Task: estimate the mBEEF result for Hf_La (16-fold site) in monoclinic La3Ir7Pt2 (C2/m) (substitution level 1/9) (remark: doubtful: it includes the strain energy of another functional's geometry).
Answer: ΔE_sub 0.03 eV

Task: estimate the HSE06 hybrid DFT result for Ni_Nb in D022 NbAl3 (substitution level 1/9).
Answer: ΔE_sub 1.91 eV